First-principles data

Calculations on CaLaAuSn (F-43m, #216) with r2SCAN meta-GGA yield a CIE 1976 lightness of 79, a color coordinate a* of -4, a CIELAB b* (+ yellow, − blue) of -4 and a CIE 1976 a,b chroma of 5.

Calculations on Ca3Pt9SiB2 (P-3m1) with r2SCAN meta-GGA yield a CIE 1976 lightness of 82, a color coordinate a* of -5, a CIELAB b* (+ yellow, − blue) of 6 and a CIE 1976 a,b chroma of 8.

With r2SCAN meta-GGA, we obtain for TiNb3Al4 (Pmn21) a CIE 1976 lightness of 78, a color coordinate a* of 1, a CIELAB b* (+ yellow, − blue) of 1 and a CIE 1976 a,b chroma of 1.

Calculations on Ca₅Si₇ (P-62m, #189) with r2SCAN meta-GGA yield a CIE 1976 lightness of 68, a color coordinate a* of 0.00, a CIELAB b* (+ yellow, − blue) of -6 and a CIE 1976 a,b chroma of 6.

With r2SCAN meta-GGA, we obtain for Y2B5 (C2/c) a CIE 1976 lightness of 72, a color coordinate a* of -3, a CIELAB b* (+ yellow, − blue) of 2 and a CIE 1976 a,b chroma of 3.

With r2SCAN meta-GGA, we obtain for Ag3Au4Sn (I4/mmm) a CIE 1976 lightness of 89, a color coordinate a* of -2, a CIELAB b* (+ yellow, − blue) of 9 and a CIE 1976 a,b chroma of 9.

With r2SCAN meta-GGA, we obtain for Sc₄Ge₂C (I4/mmm, #139) a CIE 1976 lightness of 75, a color coordinate a* of -1, a CIELAB b* (+ yellow, − blue) of 6 and a CIE 1976 a,b chroma of 6.

With r2SCAN meta-GGA, we obtain for Ru₅Pt (Amm2, #38) a CIE 1976 lightness of 87, a color coordinate a* of 0.00, a CIELAB b* (+ yellow, − blue) of -1 and a CIE 1976 a,b chroma of 1.